DFT results

r²SCAN+U+rVV10 predicts that Fe₂(C₂O₄)(HPO₄)₂·4H₂O (space group P2₁/c, no. 14) has a bulk/shear modulus ratio of 1.87, a speed of longitudinal sound waves of 5.22 km/s, a transverse speed of sound of 2.92 km/s, a vm of 3.25 km/s, a θD of 459 K and a κ_min of 1.4 W/m·K. r2SCAN predicts that Ag₅TeO₄ (space group C2/m, no. 12) (remark: metallic, and in good metals electrons carry most of the heat) has a bulk/shear modulus ratio of 3.16, a speed of longitudinal sound waves of 4.05 km/s, a transverse speed of sound of 1.91 km/s, a vm of 2.15 km/s, a θD of 261 K and a κ_min of 0.73 W/m·K. r2SCAN predicts that CuFeSe4 (space group P2/m) (remark: metallic, and in good metals electrons carry most of the heat) has a bulk/shear modulus ratio of 1.93, a speed of longitudinal sound waves of 4.28 km/s, a transverse speed of sound of 2.37 km/s, a vm of 2.64 km/s, a θD of 292 K and a κ_min of 0.69 W/m·K. r2SCAN gives Ca₉Al₄ (space group I4/m, no. 87) (remark: metallic, and in good metals electrons carry most of the heat) a bulk/shear modulus ratio of 2.05, a speed of longitudinal sound waves of 5.01 km/s, a transverse speed of sound of 2.73 km/s, a vm of 3.04 km/s, a θD of 287 K and a κ_min of 0.58 W/m·K.